{"formula": "InGaPAs", "sg": "R3m", "xc": "GFN1-xTB (tight binding)", "minimum optical phonon frequency ω_min at the Γ point (imaginary modes negative) [cm⁻¹]": 35.65}
{"formula": "Sb2Te3", "case": "sheet", "xc": "PBE", "minimum optical phonon frequency ω_min at the Γ point (imaginary modes negative) [cm⁻¹]": 44.54}
{"formula": "tetradymite-type Sb2SeTe2", "sg": "R-3m", "xc": "PBE+D3(BJ)", "minimum optical phonon frequency ω_min at the Γ point (imaginary modes negative) [cm⁻¹]": 49.38}
{"formula": "GeSb₂S₄", "sg": "R3m", "xc": "rVV10", "minimum optical phonon frequency ω_min at the Γ point (imaginary modes negative) [cm⁻¹]": 40.51}
{"formula": "HgSbO₂", "sg": "R3̄m", "xc": "PBEsol", "remark": "doubtful: it relaxed to a cell whose proportions differ from the given one's by over 8%", "minimum optical phonon frequency ω_min at the Γ point (imaginary modes negative) [cm⁻¹]": 10.74}
{"formula": "RuAsP", "sg": "Pmn2₁", "case": "-2.25% uniaxial strain along [001]", "xc": "PBEsol", "minimum optical phonon frequency ω_min at the Γ point (imaginary modes negative) [cm⁻¹]": 133.5}
{"formula": "ZnMg₃Se₄", "sg": "Cm", "xc": "SevenNet-l3i5 (machine-learned potential)", "minimum optical phonon frequency ω_min at the Γ point (imaginary modes negative) [cm⁻¹]": 54.43}
{"formula": "Ru₂SrBaO₆", "sg": "P4/mmm", "xc": "MACE-MPA-0 (machine-learned potential)", "minimum optical phonon frequency ω_min at the Γ point (imaginary modes negative) [cm⁻¹]": 71.68}
{"formula": "AgAuTe", "sg": "Cmcm", "case": "-4.5% uniaxial strain along [001], other dimensions held", "xc": "PBEsol", "minimum optical phonon frequency ω_min at the Γ point (imaginary modes negative) [cm⁻¹]": 12.47}
{"formula": "Al₄NiCo₂Ir", "sg": "Pmm2", "xc": "SevenNet-l3i5 (machine-learned potential)", "minimum optical phonon frequency ω_min at the Γ point (imaginary modes negative) [cm⁻¹]": 75.90}
{"formula": "Sn₁₁Ga", "sg": "Cm", "xc": "MACE-MPA-0 (machine-learned potential)", "minimum optical phonon frequency ω_min at the Γ point (imaginary modes negative) [cm⁻¹]": 24.50}
{"formula": "BaHfTi2O7", "sg": "Imma", "xc": "SevenNet-0 (machine-learned potential)", "minimum optical phonon frequency ω_min at the Γ point (imaginary modes negative) [cm⁻¹]": -241.7}
{"formula": "Ga₃AlN₄", "sg": "P3m1", "xc": "GFN1-xTB (tight binding)", "minimum optical phonon frequency ω_min at the Γ point (imaginary modes negative) [cm⁻¹]": 72.40}
{"formula": "Al₃P₂As", "sg": "Pmm2", "case": "+1.2% shear strain between [001] and [100]", "xc": "PET-MAD-S 1.6 (machine-learned potential)", "minimum optical phonon frequency ω_min at the Γ point (imaginary modes negative) [cm⁻¹]": 76.77}
{"formula": "Al₃SbAs₂", "sg": "I4̄m2", "xc": "r²SCAN+rVV10", "minimum optical phonon frequency ω_min at the Γ point (imaginary modes negative) [cm⁻¹]": 75.09}
{"formula": "2H-AlN", "case": "+2.4% biaxial strain in the (11-20) plane", "xc": "PBE+D3", "minimum optical phonon frequency ω_min at the Γ point (imaginary modes negative) [cm⁻¹]": 229.2}